First-principles data

With HSE06 at r2SCAN's lattice, we obtain for nitrogen in an interstitial position paired with nitrogen in an interstitial position in monoclinic HfO2 (P2_1/c) (Ci configuration in charge state +4) a N–O separation averaged over 2 neighbouring O atoms around the defect's other N atom of 1.394 angstrom and an average N–O bond length over 2 bonds to one of the two N atoms in the defect of 1.394 angstrom.

With PBEsol at r2SCAN's lattice, we obtain for an indium vacancy defect paired with nitrogen on the oxygen site in InGaZnO4 (P2/m) (row-ordered Ga/Zn, charge state +4, C1 symmetry) (remark: the structure may be metastable in r2SCAN) an average N–O bond length over 2 bonds to the defect N of 1.238 angstrom.

With RPBE at r2SCAN's lattice, we obtain for nitrogen in an interstitial position in bixbyite In2O3 (Ia-3) (charge state +2, C1 symmetry) an average N–O bond length over 2 bonds to the defect N of 1.359 angstrom.

Calculations on nitrogen on the oxygen site paired with germanium on the yttrium site in cubic Y2O3 (charge state +4, C1 symmetry) with DFT-r2SCAN yield an average N–O bond length over 2 bonds to the defect N of 1.465 angstrom and a net spin magnetic moment of 0 Bohr magnetons.

Calculations on nitrogen on the oxygen site paired with germanium on the zirconium site in monoclinic ZrO2 (charge state +3, 3-fold coordinated O site, C1 symmetry) with RPBE at r2SCAN's lattice yield an average N–O bond length over 2 bonds to the defect N of 1.432 angstrom.

Calculations on N on O's site next to a vacancy of Sc in cubic Sc2O3 (Ia-3) (charge +2, C1 symmetry) with RPBE at r2SCAN's lattice yield an average N–O bond length over 2 bonds to the defect N of 1.274 angstrom.